Simulation summary

PBEsol on HSE06 geometries predicts that a Sc substitutional on Al neighboring a Ti substitutional on Al in w-AlN (charge 0, spin 1/2, about Cs symmetry, nucleus: Al with 4 N at 1.87 to 1.90 Å, 3.16 Å from the atom with the most spin, mean of 2 alike) (remark: the isotropic part lacks core polarization) has an isotropic hyperfine parameter a for ²⁷Al of 15.2 MHz and an axial part b of the aluminum-27 hyperfine interaction (A∥ = A_iso + 2b) of 1.06 MHz.